- ordered ZnSe$_{0.8}$Te$_{0.2}$ in P3m1: SevenNet-l3i5 (machine-learned potential) lowest optical-branch frequency at the BZ center (negative for an imaginary mode) 16.50 cm^-1
- lithium indium gallium iodide LiIn$_2$GaI$_4$ in P2/m: PET-OMat-S (machine-learned potential) atomic volume 37.7 Å3/atom
- SrC6 in Pm-3m, on the lattice of SrB6: PBEsol density of states within about 0.2 eV of the Fermi energy 0.508 states/eV per atom
- intermetallic AgCu$_7$ in R-3m: SevenNet-l3i5 (machine-learned potential) formation energy per atom 0.06 eV per atom
- tantalum sulfide TaS$_2$ in Pa-3: HSE12s computed bandgap energy 0.00 eV
- intermetallic TiW$_2$Al$_2$ in P4/mbm: SevenNet-l3i5 (machine-learned potential) (remark: doubtful: it relaxed to a cell whose proportions differ from the given one's by over 8%) formation energy per atom 0.06 eV per atom
- intermetallic Co$_4$AgRu$_5$ in P4/mmm: vdW-DF-C09 density of states within about 0.2 eV of the Fermi energy 1.324 states/eV per atom, spin polarization around the Fermi energy -2.36 %, largest single-site spin moment (m$_{max}$) 0.749 μ_B
- scandium nickel silicide ScNi$_2$Si$_3$ in I4/mmm, +3% [100] uniaxial strain: PBEsol density of states within about 0.4 eV of the Fermi energy 0.491 states/eV per atom, energy relative to the unstrained structure 6.793 meV/atom, uniaxial stress σ (positive in tension) 5.301 GPa
- CsHI2 in I4/mcm: SevenNet-0 (machine-learned potential) atomic volume 45.8 Å3/atom
- CH3N3O2Se in P-1, on the lattice of CH3N3O2S: TM (remark: doubtful) m$_h$* (harmonic average over directions) 3.745 m₀
- BeHgZn₈Se₆Te₄ in C2: PET-OMat-S (machine-learned potential) compression modulus 49 GPa
- SrNi2O6 in P-31m: PET-OMat-S (machine-learned potential) elastic modulus C$_{44}$ 51.04 GPa, Poisson's ratio (Voigt–Reuss–Hill average) 0.335, longitudinal sound speed in the polycrystalline material 5.589 km s⁻¹, transverse wave speed c$_T$ in a polycrystalline solid 2.788 km s⁻¹, θ$_D$^el 400.4 K
- Mg$_3$Zn$_3$SeTe$_5$ in P3m1: PET-MAD-S 1.6 (machine-learned potential) arithmetic mean of the Voigt and Reuss shear moduli 17.56 GPa, polycrystalline Young's modulus (Hill) 46.06 GPa, elastic modulus C$_{11}$ 65.59 GPa, elastic modulus C$_{12}$ 29.17 GPa, elastic modulus C$_{13}$ 24.03 GPa, elastic modulus C$_{33}$ 81.05 GPa
- tantalum molybdenum oxide Ta$_2$MoO$_8$ in Cmm2, (100) biaxial strain, ε$_∥$ = +2.4%, ε$_⊥$ = 0: PBEsol m$_h$* (harmonic average over directions) 2.550 m₀, energy relative to the unstrained structure 20.39 meV/atom, average in-plane stress (σ$_{xx}$ + σ$_{yy}$)/2 (tensile > 0) 9.289 GPa
- intermetallic TiTaFePt in F-43m: PBEsol compression modulus 215 GPa
- ordered ScCuGe$_{0.5}$Si$_{0.5}$Sb in P-4m2: r2SCAN atomic volume 18.4 Å3/atom